DFT results

According to optPBE-vdW, a 2D sheet of NbF4 (space group I4/mmm) (1-layer slab) has a work function Φ of 5.54 eV.

According to r2SCAN, the TiMo2NbC4 (010) surface (space group C2/m) (thickness t = 7.7 Å) has a density of states N(E) averaged over approximately EF ± 0.2 eV of 0.526 states/eV per atom.

According to SOGGA11, a neutral Au interstitial in PtAu7 (space group Fm-3m) (32-atom cell) has a density of states N(E) averaged over approximately EF ± 0.4 eV of 0.282 states/eV per atom.

According to PBEsol, the YSO (110) surface (space group Cmce) (thickness t = 10.2 Å) has an E_vac − E_VBM of 4.08 eV.

According to HSE06, a V_As^0 center in Bi3AsS3 (space group P21/m) (periodic cell with 28 atoms) has a calculated HOMO-LUMO gap of 0.000 eV.

At the HSE06 level, TiSnSb (space group Fddd) shows a density of states N(E) averaged over approximately EF ± 0.4 eV of 0.418 states/eV per atom.

According to GFN1-xTB (tight binding), Ga3B15P16O2 (space group P3) (far pair) has a density of states N(E) averaged over approximately EF ± 0.4 eV of 0.101 states/eV per atom.

According to HSE06, the ZnTa2O6 (100) surface (space group Imm2) (thickness t = 11.3 Å) has a specific surface energy of 0.93 J/m2.

According to PBEsol, the BaPdO3 (010) surface (space group C2/m) (thickness t = 8.4 Å) has a specific surface energy of 0.74 J/m2.

At the HISS level, the (11-20) surface of Y2SSeH2 (space group P-3m1) (9.4 Å film) shows an E_vac − E_VBM of 5.75 eV.

At the r2SCAN+D3(BJ) level, a Sb_Te center in Bi2STeCl2 (space group P3m1) (doped with 25% antimony) (remark: doubtful: the moment doesn't fit the electron count, so bands are partly filled on this k-mesh) shows a net spin magnetic moment per cell of 0.556 μB and a maximum site-projected spin moment of 0.203 μB.

At the PBEsol level, BaCaCdAsBi (space group Cmc21) shows a calculated band gap of 0.23 eV.

At the PBEsol level, PdAl5 (space group I4/mcm) shows a density of states N(E) averaged over approximately EF ± 0.4 eV of 0.276 states/eV per atom.

According to r2SCAN, NaSr3PbB3N6 (space group R-3m) has a ΔHf of -0.99 eV per atom.

According to r2SCAN, a neutral In-on-Au antisite in Sr2IrAuIn4 (space group Amm2) (32-atom cell) has a mean outward displacement of first-shell atoms from the defect site of 0.090 Å and a maximum host-atom displacement of 0.123 Å.

At the EAM (force field) level, Ti2Al3 (space group P4/m) shows a compression modulus of 134 GPa.

According to HSE06, a Cl_O center (next to 4 Gd) in Gd2Sn2O7 (space group Fd-3m) (1-in-28 replacement) has a calculated HOMO-LUMO gap of 0.000 eV.

According to r2SCAN, a Si_Fe^0 center (14-fold site) in Fe6BSi2 (space group P31m) (periodic cell with 27 atoms) has a maximum host-atom displacement of 0.180 Å.

At the rVV10 level, a Te_As center (6-fold site) in As2Se3 (space group C2/m) (1-in-12 replacement) (remark: doubtful) shows a substitution energy of 0.81 eV.

According to r2SCAN, RuGeSi (space group P4/nmm) has a ΔHf of -0.27 eV per atom.

According to BLYP, Ba2LaRhO6 (space group Fm-3m) (remark: doubtful: it includes the strain energy of another functional's geometry) has a ΔHf of -2.43 eV per atom.

According to HSE03, the ScAg4 (110) surface (space group I4/m) (thickness t = 9.2 Å) has a calculated band gap of 0.00 eV.

At the optB88-vdW level, Ta3WCu4Al4 (space group Cm) shows a density of states N(E) averaged over approximately EF ± 0.4 eV of 0.429 states/eV per atom.

At the HSE06 level, the (110) surface of MnPt2Al (space group P4/mmm) (4.0 Å film) (remark: not the ground state) shows a calculated band gap of 0.00 eV.